{"compound": "Sr2RuSnO6", "space_group": "P4/mmm", "method": "AM05", "remark": "doubtful", "formation energy [eV/atom]": -2.00}
{"compound": "WMoIrAg", "space_group": "Pmm2", "method": "PET-OMat-S (machine-learned potential)", "formation energy [eV/atom]": 0.20}
{"compound": "ordered In0.125Ga0.25Al0.625N", "space_group": "P-42m", "method": "PET-MAD-S 1.6 (machine-learned potential)", "formation energy [eV/atom]": -1.18}
{"compound": "PbSnCdS3", "space_group": "I4mm", "method": "PBEsol", "formation energy [eV/atom]": -0.49}
{"compound": "LaTi2BiO6", "space_group": "R32", "method": "PBEsol", "formation energy [eV/atom]": -2.76}
{"compound": "Nb2W2Se5Te3", "space_group": "P3m1", "method": "MACE-MPA-0 (machine-learned potential)", "remark": "doubtful: it includes the strain energy of another functional's geometry", "formation energy [eV/atom]": -0.53}
{"compound": "GeZrN2", "space_group": "P-6m2", "method": "PBEsol", "formation energy [eV/atom]": -0.48}
{"compound": "Sr2ZrGeO6", "space_group": "Fm-3m", "method": "r2SCAN", "formation energy [eV/atom]": -3.10}
{"compound": "Ba2SrSn3O9", "space_group": "Cmmm", "method": "r2SCAN", "formation energy [eV/atom]": -2.46}
{"compound": "Sr5As3H", "space_group": "P63/mcm", "method": "LDA", "remark": "doubtful: it includes the strain energy of another functional's geometry", "formation energy [eV/atom]": -1.13}
{"compound": "TaNbGe2Si2", "space_group": "Cm", "method": "WC", "remark": "doubtful: it includes the strain energy of another functional's geometry", "formation energy [eV/atom]": -0.39}
{"compound": "Mo3CrN4", "space_group": "P2/m", "method": "PET-OMat-S (machine-learned potential)", "formation energy [eV/atom]": -0.49}
{"compound": "NbTiAlC", "space_group": "P3m1", "method": "LAK", "remark": "doubtful: it includes the strain energy of another functional's geometry", "formation energy [eV/atom]": -0.65}
{"compound": "GdYSi4", "space_group": "I-4m2", "method": "MACE-MPA-0 (machine-learned potential)", "formation energy [eV/atom]": -0.58}
{"compound": "ordered Hf0.25Ti0.75O2", "space_group": "P-42m", "method": "r2SCAN", "formation energy [eV/atom]": -3.35}
{"compound": "Cd4Te3Se", "space_group": "R3m", "method": "PET-OMat-S (machine-learned potential)", "formation energy [eV/atom]": -0.32}
{"compound": "ZrWN2", "space_group": "P-6", "method": "SevenNet-l3i5 (machine-learned potential)", "formation energy [eV/atom]": -0.73}
{"compound": "W12Pt2AgAl", "space_group": "P2/m", "method": "MACE-MPA-0 (machine-learned potential)", "formation energy [eV/atom]": 0.09}
{"compound": "ordered SnS0.5Se1.5", "space_group": "P-3m1", "system": "ordered P-3m1 structure with 12% unlike-atom pairs", "method": "r²SCAN+D3(BJ)", "formation energy [eV/atom]": -0.47}
{"compound": "Sn3SSeTe", "space_group": "I4mm", "method": "PBEsol", "formation energy [eV/atom]": -0.36}
{"compound": "Sr2ZrRuO6", "space_group": "I4/m", "method": "SCAN", "remark": "doubtful: it includes the strain energy of another functional's geometry", "formation energy [eV/atom]": -2.85}
{"compound": "W3Ag", "space_group": "P2/m", "method": "LAK", "remark": "doubtful: it includes the strain energy of another functional's geometry", "formation energy [eV/atom]": 0.61}
{"compound": "Sr2TiNbO6", "space_group": "P4/mmm", "method": "r2SCAN", "remark": "doubtful: it includes the strain energy of another functional's geometry", "formation energy [eV/atom]": -3.34}
{"compound": "Fe2GaSb", "space_group": "P21", "method": "PBE", "formation energy [eV/atom]": 0.11}